Simulation summary

When La1 Mn1 N1 P1 (P4/nmm, No. 129) is calculated with PBEsol, the electronic density of states near the Fermi level (within about 0.4 eV) is 0.445 states/eV per atom, the DOS spin polarization near EF is -14.08 % and the maximum spin magnetic moment on a single atom is 1.414 μB.
We ran r²SCAN on a neutral copper antisite on the silver site in Ag2 Al9 Cu1 (P-3, No. 147) (36-atom cell) and found that its electronic density of states near the Fermi level (within about 0.4 eV) is 0.350 states/eV per atom.
When In2 Mg1 N6 Si2 Zn1 (P1, No. 1) is calculated with PET-MAD-S 1.6 (machine-learned potential), the bulk modulus B0 is 168 GPa.
We ran HSE06 on the (0 1 0) surface plane of As1 Cd1 Sb1 Sn1 (Cc, No. 9) (13.4 Å film) and found that its conduction band minimum below the vacuum level is 4.13 eV.
We ran SevenNet-0 (machine-learned potential) on a neutral missing zirconium atom (site 1 of 2) in Hf1 Se2 Te2 Zr1 (P3m1, No. 156) (48-atom cell, from the pure elements) (remark: doubtful: it includes the strain energy of another functional's geometry) and found that its defect formation energy is 3.65 eV.
We ran r²SCAN on a neutral titanium antisite on the lanthanum site in La1 Rh2 Ti2 (I4/mmm, No. 139) (25-atom cell) and found that its mean outward displacement of first-shell atoms from the defect site is -0.057 Å and its max. displacement of host atoms is 0.081 Å.
We ran HSE06 on F substituting for O (next to 1 Ta) in Ta2VO6 (C2/m) (1 in 24) and found that its calculated largest gap near EF is 1.301 eV, its calculated energy gap between occupied and unoccupied states is 1.301 eV, its net spin magnetic moment per cell is 13 μB and its maximum spin magnetic moment on a single atom is 2.450 μB.
We ran rVV10 on an isolated sheet of Re1 Se4 W1 (Pmmn, No. 59) (3 layers) and found that its workfunction is 4.38 eV.
When a neutral missing arsenic atom in Ag3 As2 Cs1 Rb2 (R-3m, No. 166) (32-atom cell, from the pure elements) is calculated with PET-OMat-S (machine-learned potential), the defect formation energy is 2.02 eV.
When the (1 1 0) surface plane of As2 La4 S1 Te1 (Imma, No. 74) (12.2 Å film) is calculated with r²SCAN, the average nearest-neighbor distance is 2.983 Å, the extent of the slab's atomic coordinates along the surface normal is 10.01 Å and the shortest interatomic distance d_min is 2.848 Å.
When the (100) surface of Cu2FeSnS4 (I-42m) (8.1 Å film) is calculated with PBEsol+DMFT (remark: not the ground state), the max. long-lived d moment (PM state) is 2.988 μB and the max. instantaneous d moment is 3.144 μB.
When the (1 1 0) surface plane of Cl1 Cs1 F1 (I4/mmm, No. 139) (6.0 Å film) is calculated with vdW-DF2, the VBM depth below vacuum is 6.03 eV.